1. C14 CaMg2, neutral Ca vacancy (V_Ca), supercell of 36 atoms, under magnesium-rich conditions: DFT-PBEsol (remark: doubtful) formation energy 1.34 eV
2. Hf2CN (010) surface in Pmmn, 9.2 Å slab: PW91 (remark: doubtful: it includes the strain energy of another functional's geometry) surface formation energy 1.54 J/m^2
3. Ga2InSb3 in P3m1, Sn at the In position (Sn_In), sublattice concentration 1/4: DFT-PBEsol length of lattice vector a 4.450 Å, length of lattice vector c 10.82 Å, average distance from the impurity site to the 4 nearest atoms 2.829 Å, volumetric strain based on volume per atom 1.059 %
4. MgScB4 in Pmmm, neutral B vacancy (V_B) (site 2 of 2), 24-atom supercell, referenced to the pure elements: DFT-PBEsol formation energy 2.72 eV
5. SrInSn in P63/mmc, neutral Sr vacancy (next to 6 Sn), 36-atom cell, from the pure elements: SCAN (remark: doubtful: it includes the strain energy of another functional's geometry) formation energy 2.68 eV
6. GeSi3O8 in Cmmm: DFT-PBE computed largest gap near E_F 4.048 eV, computed energy separation between the highest filled and lowest empty states 4.048 eV
7. Hf2Si2PI in P4mm: MS2 computed electronic band gap 0.00 eV
8. Si3GeSn2 (100) surface in Imm2, film thickness: 4.1 Å, termination: H: DFT (LDA) conduction band minimum below the vacuum level 3.51 eV
9. WTe2, P at the Te position (P_Te) in a sheet, sublattice concentration 1/24: DFT-PBEsol (remark: doubtful: the moment doesn't fit the electron count, so bands are partly filled on this k-mesh) total spin magnetic moment of the cell 0.885 Bohr magnetons, largest atomic spin magnetic moment 0.072 Bohr magnetons
10. TiRuO4 in Cmmm: DFT (r2SCAN) near-Fermi-level density of states (DOS, window half-width ≈ 0.2 eV) 0.389 states/eV per atom, near-E_F spin polarization -91.54 %, largest atomic spin magnetic moment 1.151 Bohr magnetons
11. VTaSe4 in Cmmm: DFT-PBE total magnetic moment per atom 0.29 Bohr magnetons per atom
12. α-quartz SiO2, neutral Li interstitial (Li_i), supercell of 27 atoms, under silicon-rich conditions: DFT-PBEsol (remark: doubtful: it includes the strain energy of another functional's geometry) formation energy 1.16 eV